Task: estimate the LDA result for ruthenium (-3.6% biaxial strain parallel to (11-20)).
Answer: N(E) within ~0.2 eV of EF 0.725 states/eV per atom, mean carrier speed at the Fermi energy 7.018 10⁵ m/s, total energy per atom referenced to zero strain 88.64 meV atom⁻¹ and mean biaxial stress (tension positive) -30.68 GPa

Q: What does WC give for Au2PbPSb [Amm2] (+1.5% biaxial strain parallel to (001))?
A: The N(E) within ~0.2 eV of EF is 0.401 states/eV per atom.

Q: What does PBEsol give for Mo2Ti3N5 [Immm]?
A: The N(E) within ~0.2 eV of EF is 0.414 states/eV per atom.

Q: What does PBEsol give for Mn6ZnSnC2 [P4/mmm]?
A: The N(E) within ~0.2 eV of EF is 0.803 states/eV per atom, the degree of spin polarisation around EF is -37.22 % and the maximum spin magnetic moment on a single atom is 1.742 Bohr magnetons.

Q: What does LDA give for TiTaRu2 [Pmma]?
A: The N(E) within ~0.2 eV of EF is 0.698 states/eV per atom.

Q: What does PBE give for alpha-tin?
A: The N(E) within ~0.2 eV of EF is 0.061 states/eV per atom.

Q: What does LDA give for NiFe [C2/m] (+0.75% biaxial strain parallel to (001))?
A: The N(E) within ~0.2 eV of EF is 0.839 states/eV per atom, the mean carrier speed at the Fermi energy is 3.128 10⁵ m/s, the degree of spin polarisation around EF is -62.22 % and the maximum spin magnetic moment on a single atom is 2.691 Bohr magnetons.
Experimentally, unstrained Fe0.5Ni0.5 (alloy, Fm-3m) has an ordered moment of 2.54 μB (single crystal, for Fe, 300 K, disordered, neutron scattering).

Task: estimate the PBE result for a 2D sheet of TeMoO6 (using the WMoO6 cell parameters).
Answer: N(E) within ~0.2 eV of EF 0.131 states/eV per atom

Task: estimate the AM05 result for BiRuO3 [R3c].
Answer: N(E) within ~0.2 eV of EF 0.695 states/eV per atom

Task: estimate the optB88-vdW result for Zr4Al2CN [P-3m1].
Answer: N(E) within ~0.2 eV of EF 0.376 states/eV per atom

Q: What does PBEsol give for CoAg2Cu [P2/m] (+0.8% biaxial strain in the (010) plane)?
A: The N(E) within ~0.2 eV of EF is 0.902 states/eV per atom, the mean carrier speed at the Fermi energy is 3.030 10⁵ m/s, the degree of spin polarisation around EF is -67.47 %, the maximum spin magnetic moment on a single atom is 1.700 Bohr magnetons and the total energy per atom referenced to zero strain is 1.061 meV atom⁻¹.

Q: What does WC give for AlSb [Pmmn] (+0.8% biaxial strain in the (100) plane)?
A: The N(E) within ~0.2 eV of EF is 0.502 states/eV per atom and the mean carrier speed at the Fermi energy is 7.286 10⁵ m/s.

Q: What does SCAN give for Ta5NbN3 [Cm]?
A: The N(E) within ~0.2 eV of EF is 0.342 states/eV per atom.

Q: What does r2SCAN give for TiTaN2 [R-3m]?
A: The N(E) within ~0.2 eV of EF is 0.412 states/eV per atom and the mean carrier speed at the Fermi energy is 8.182 10⁵ m/s.

Q: What does revTPSS give for RuCrCN [P63mc]?
A: The N(E) within ~0.2 eV of EF is 0.705 states/eV per atom.

Task: estimate the PBEsol result for Zr2TiPtSi4 [Pm] (-1% biaxial strain parallel to (100)).
Answer: N(E) within ~0.2 eV of EF 0.437 states/eV per atom